Simulation summary

Formula & Space group & Case & Theory & Remark & Vertical excitation energy from the VBM to the defect level, initial charge state +6 [eV] \\
\hline
monoclinic HfO₂ & P2₁/c, monoclinic & nitrogen replacing oxygen, O site surrounded by 3 Hf atoms averaging 2.08 Å away, m_tot(q = +6) = 1 μB, m_tot(q = +5) = 0 μB, q = +5 not in its ground-state configuration & DD-r2SCAN & it has rearranged away from the named sites; an unsure charge correction; the host also self-traps holes; such values missed their lab check & 2.80 \\